First-principles data

| formula | case | method | remark | result |
|---|---|---|---|---|
| transformation of surface-bound MoO$_2$(NH)Cl$_2$ into surface-bound MoO$_2$(HCl)NCl on the Mo/N-terminated (001) facet of β-phase Mo$_2$N | - | harmonic transition-state theory on optB88-vdW//rev-vdW-DF2 | the same calculation in rev-vdW-DF2 missed its lab check on barriers; no saddle was found on the path | lg(k$_{fwd}$/s⁻¹) at 200 °C 0.7; lg(k$_{fwd}$/s⁻¹) at 300 °C 3.0; lg(k$_{fwd}$/s⁻¹) at 400 °C 4.7 |
| reaction TiCp(NH)* → Ti(Cp)* + NH* on N/Ti-terminated TiN(100) | - | harmonic transition-state theory on RPBE//rev-vdW-DF2 | the saddle has no imaginary mode on a rigid slab | lg(k$_{fwd}$/s⁻¹) at 200 °C -10.4; lg(k$_{fwd}$/s⁻¹) at 300 °C -6.3; lg(k$_{fwd}$/s⁻¹) at 400 °C -3.4; common logarithm of the rate constant of the back reaction in s⁻¹ per site, at 300 °C and unit coverages 8.9 |
| surface reaction CH$_3$NH$_2$_ads → CH$_3$_ads + NH$_2$_ads at the Al/Rh-terminated (110) surface of RhAl | - | harmonic transition-state theory on RPBE//rev-vdW-DF2 | - | lg(k$_{fwd}$/s⁻¹) at 200 °C -8.9; lg(k$_{fwd}$/s⁻¹) at 300 °C -5.1; lg(k$_{fwd}$/s⁻¹) at 400 °C -2.5; common logarithm of the rate constant of the back reaction in s⁻¹ per site, at 300 °C and unit coverages -2.9; log10 of the probability of reaction per surface impingement from the gas at 300 °C -18.0 |
| loss of one O atom from adsorbed OBO to the Rh(111) surface, leaving BO* and O* | - | harmonic transition-state theory on r2SCAN+rVV10//rev-vdW-DF2 | the same calculation in rev-vdW-DF2 missed its lab check on barriers; the slab's lower magnetic state isn't used | lg(k$_{fwd}$/s⁻¹) at 200 °C -2.3; lg(k$_{fwd}$/s⁻¹) at 300 °C 0.3; lg(k$_{fwd}$/s⁻¹) at 400 °C 2.1; common logarithm of the rate constant of the back reaction in s⁻¹ per site, at 300 °C and unit coverages 4.8 |
| the reaction CH3CHCH2* → CH2CHCH2* + H* on Al/Co-terminated CoAl(110) | - | harmonic transition-state theory on RPBE//rev-vdW-DF2 | - | lg(k$_{fwd}$/s⁻¹) at 200 °C 7.5; lg(k$_{fwd}$/s⁻¹) at 300 °C 8.5; lg(k$_{fwd}$/s⁻¹) at 400 °C 9.2; common logarithm of the rate constant of the back reaction in s⁻¹ per site, at 300 °C and unit coverages 6.3; log10 of the probability of reaction per surface impingement from the gas at 300 °C -5.6 |
| the reaction SiHSiH* → 2 SiH* on Ru(10-15) | - | harmonic transition-state theory on r2SCAN+rVV10//rev-vdW-DF2 | the same calculation in rev-vdW-DF2 missed its lab check on barriers; an adsorbate has partly split | lg(k$_{fwd}$/s⁻¹) at 200 °C 2.8; lg(k$_{fwd}$/s⁻¹) at 300 °C 4.6; lg(k$_{fwd}$/s⁻¹) at 400 °C 5.9 |
| the reaction cyclo[C(CHCH2)CHCHCHCH]* + O* → cyclo[C(CHCH)CHCHCHCH]* + OH* on Ir(111) | - | harmonic transition-state theory on optB88-vdW//rev-vdW-DF2 | the same calculation in rev-vdW-DF2 missed its lab check on barriers | log10 k$_{fwd}$ (s⁻¹ per site, unit coverages) at 200 °C -2.2; log10 k$_{fwd}$ (s⁻¹ per site, unit coverages) at 300 °C 0.5; log10 k$_{fwd}$ (s⁻¹ per site, unit coverages) at 400 °C 2.4; common logarithm of the rate constant of the back reaction in s⁻¹ per site, at 300 °C and unit coverages 3.5 |
| scission of SiHF* into SiH* and F* on the (011) face of IrSi terminated by Si (axes b < a < c) | - | harmonic transition-state theory on RPBE//rev-vdW-DF2 | - | lg(k$_{fwd}$/s⁻¹) at 200 °C 8.1; lg(k$_{fwd}$/s⁻¹) at 300 °C 8.8; lg(k$_{fwd}$/s⁻¹) at 400 °C 9.4; common logarithm of the rate constant of the back reaction in s⁻¹ per site, at 300 °C and unit coverages 7.7 |
| decomposition CH$_3$CCH$_2$* → CH$_2$CCH$_2$* + H* over Ni-terminated δ-Ni$_2$Si(100), indexed with b < a < c | - | harmonic transition-state theory on rev-vdW-DF2 | this method missed its lab check on barriers | lg(k$_{fwd}$/s⁻¹) at 200 °C 4.8; lg(k$_{fwd}$/s⁻¹) at 300 °C 6.2; lg(k$_{fwd}$/s⁻¹) at 400 °C 7.2; common logarithm of the rate constant of the back reaction in s⁻¹ per site, at 300 °C and unit coverages 8.0 |
| dissociation of adsorbed CHNH$_2$ into adsorbed NH$_2$ and CH on the Si-terminated C54 TiSi$_2$(111) surface | - | harmonic transition-state theory on r2SCAN+rVV10//rev-vdW-DF2 | the same calculation in rev-vdW-DF2 missed its lab check on barriers | lg(k$_{fwd}$/s⁻¹) at 200 °C 2.0; lg(k$_{fwd}$/s⁻¹) at 300 °C 3.9; lg(k$_{fwd}$/s⁻¹) at 400 °C 5.3; common logarithm of the rate constant of the back reaction in s⁻¹ per site, at 300 °C and unit coverages -5.4 |
| surface reaction CH$_3$C(CH)NCCHN_ads → CH$_3$C(CH)NC_ads + HCN_ads at the Co/Si-terminated (100) surface of CoSi | - | harmonic transition-state theory on r2SCAN+rVV10//rev-vdW-DF2 | the same calculation in rev-vdW-DF2 missed its lab check on barriers; the slab's lower magnetic state isn't used | lg(k$_{fwd}$/s⁻¹) at 200 °C 1.6; lg(k$_{fwd}$/s⁻¹) at 300 °C 3.7; lg(k$_{fwd}$/s⁻¹) at 400 °C 5.2; common logarithm of the rate constant of the back reaction in s⁻¹ per site, at 300 °C and unit coverages 4.0 |
| the reaction CH3OH* → CH3O* + H* on Al-terminated γ-TiAl(110) | - | harmonic transition-state theory on optB88-vdW//rev-vdW-DF2 | the same calculation in rev-vdW-DF2 missed its lab check on barriers | lg(k$_{fwd}$/s⁻¹) at 200 °C 11.0; lg(k$_{fwd}$/s⁻¹) at 300 °C 11.3; lg(k$_{fwd}$/s⁻¹) at 400 °C 11.6; common logarithm of the rate constant of the back reaction in s⁻¹ per site, at 300 °C and unit coverages -0.6; log10 of the probability of reaction per surface impingement from the gas at 300 °C 0.0 |
| loss of one H atom from adsorbed CH$_3$CH$_2$I to the Ni(111) surface, leaving CH$_2$CH$_2$I* and H* | - | harmonic transition-state theory on RPBE//rev-vdW-DF2 | further bonds break past the saddle | lg(k$_{fwd}$/s⁻¹) at 200 °C 1.1; lg(k$_{fwd}$/s⁻¹) at 300 °C 3.1; lg(k$_{fwd}$/s⁻¹) at 400 °C 4.6; common logarithm of the rate constant of the back reaction in s⁻¹ per site, at 300 °C and unit coverages 10.0; log10 of the probability of reaction per surface impingement from the gas at 300 °C -12.0 |
| reaction cyclo[CH2CH2CH2CH2CH2]* → cyclo[CH2CH2CH2CH2CH]* + H* on N-terminated ε-TaN(10-11) | - | harmonic transition-state theory on rev-vdW-DF2 | this method missed its lab check on barriers | lg(k$_{fwd}$/s⁻¹) at 200 °C 10.1; lg(k$_{fwd}$/s⁻¹) at 300 °C 10.4; lg(k$_{fwd}$/s⁻¹) at 400 °C 10.7; common logarithm of the rate constant of the back reaction in s⁻¹ per site, at 300 °C and unit coverages 1.6; log10 of the probability of reaction per surface impingement from the gas at 300 °C -0.1 |
| reaction Ni(tmeda)Cl2* → Ni(CH3N(CH2)CH2CH2N(CH3)CH3)Cl2* + H* on Al/Ni-terminated NiAl(110) | tmeda: tetramethylethylenediamine | harmonic transition-state theory on r2SCAN+rVV10//rev-vdW-DF2 | the same calculation in rev-vdW-DF2 missed its lab check on barriers; may be bound too weakly, as this method favours another spin; the barrier may be too low, as DFT didn't follow the whole path | lg(k$_{fwd}$/s⁻¹) at 200 °C 0.3; lg(k$_{fwd}$/s⁻¹) at 300 °C 2.4; lg(k$_{fwd}$/s⁻¹) at 400 °C 4.0; common logarithm of the rate constant of the back reaction in s⁻¹ per site, at 300 °C and unit coverages 0.8; log10 of the probability of reaction per surface impingement from the gas at 300 °C -2.0 |
| the reaction MoO(acac)* → Mo(acac)* + O* on Mo(110) | acac: acetylacetonate | harmonic transition-state theory on RPBE//rev-vdW-DF2 | the barrier may be far too high, as the path may not begin at the reactant's lowest pose | lg(k$_{fwd}$/s⁻¹) at 200 °C 2.4; lg(k$_{fwd}$/s⁻¹) at 300 °C 4.2; lg(k$_{fwd}$/s⁻¹) at 400 °C 5.5; common logarithm of the rate constant of the back reaction in s⁻¹ per site, at 300 °C and unit coverages 5.2 |